amorphous Al2O3 surface with OH at an areal density of 7.2 nm⁻², Hf atom (bonded to 4 I, and to 3 O of the surface) of intact adsorbed HfI4, coverage 0.90 per nm²
functional: r2SCAN+rVV10
remark: one small patch, and a learned potential made the glass; the surface is metastable, as it has a lower form; a bond of the surface opens
min. Hf-I bond distance: 2.80 Å
longest Hf-I bond distance: 2.93 Å
distance from Hf to the nearest surface O atom: 2.16 Å
d_max(Hf–O_surf): 2.42 Å
height relative to the topmost heavy atom of the surface before adsorption: 0.3 Å

clean Mo(110), Hf atom (bonded to 4 I, and to 4 Mo of the surface) of intact adsorbed HfI4, coverage 0.89 per nm²
functional: r2SCAN+rVV10
remark: partly dissociated, with a bond stretched by over 18%
min. Hf-I bond distance: 2.86 Å
longest Hf-I bond distance: 3.16 Å
distance from Hf to the nearest surface Mo atom: 2.73 Å
d_max(Hf–Mo_surf): 3.15 Å
height relative to the topmost heavy atom of the surface before adsorption: 2.2 Å